Computed values

crystal & space group & case & method & result & observed \\
\hline
dhcp Co & P63/mmc & - & DFT (PBEsol) & N(E) within ~0.2 eV of E$_F$ 0.909 states/eV per atom; average Fermi velocity 3.276 10⁵ m/s; spin polarization around the Fermi energy -64.78 %; largest atomic spin magnetic moment 1.593 μ_B & Co (phase not stated): ordered moment = 1.71 μB (for Co, net of 3d and 4s parts, neutron diffraction) \\
RuNi$_6$Al & P4/mmm, no. 123 & - & r²SCAN+rVV10 & N(E) within ~0.2 eV of E$_F$ 0.689 states/eV per atom; spin polarization around the Fermi energy -44.28 %; largest atomic spin magnetic moment 1.772 μ_B & - \\
Os$_4$Hg$_3$Si$_3$ & C2/m, no. 12 & - & DFT-LDA & N(E) within ~0.2 eV of E$_F$ 0.609 states/eV per atom & - \\
CoTiSn & P6$_3$/mmc, no. 194 & - & DFT (PBE) & N(E) within ~0.2 eV of E$_F$ 0.880 states/eV per atom & - \\
WN & P63mc & +4.5% shear strain between [0001] and [1-100] & DFT (PBE) & N(E) within ~0.2 eV of E$_F$ 0.690 states/eV per atom; average Fermi velocity 3.694 10⁵ m/s & - \\
TiReS$_4$ & - & 2D sheet, +1.5% biaxial strain in its plane & DFT (PBE) & N(E) within ~0.2 eV of E$_F$ 0.274 states/eV per atom; strain energy 5.656 meV per atom; average in-plane stress (tensile positive) 2.017 N/m & - \\
HfCo$_2$Si & P4/mmm, no. 123 & +1% uniaxial strain along [110] & LAK & N(E) within ~0.2 eV of E$_F$ 0.529 states/eV per atom & - \\
tetragonal WSi$_2$ & I4/mmm, no. 139 & -1.2% uniaxial strain along [001] & DFT (PBE) & N(E) within ~0.2 eV of E$_F$ 0.083 states/eV per atom; strain energy 3.502 meV per atom; applied uniaxial stress (σ > 0 for tension) -6.409 GPa & - \\
Cu$_2$CdGeO$_4$ & P$\bar{3}$m1, no. 164 & - & DFT (PBEsol) & N(E) within ~0.2 eV of E$_F$ 0.514 states/eV per atom; spin polarization around the Fermi energy -32.60 %; largest atomic spin magnetic moment 0.188 μ_B & - \\
SbNbO$_4$ & P$\bar{4}$m2, no. 115 & - & DFT (PBEsol) & N(E) within ~0.2 eV of E$_F$ 0.209 states/eV per atom & - \\
La$_2$CuTiO$_6$ & Fm$\bar{3}$m, no. 225 & - & DFT (PBEsol) & N(E) within ~0.2 eV of E$_F$ 0.224 states/eV per atom; spin polarization around the Fermi energy -95.06 %; largest atomic spin magnetic moment 0.612 μ_B & - \\
hexagonal ReB$_2$ & - & - & TPSS & N(E) within ~0.2 eV of E$_F$ 0.216 states/eV per atom & - \\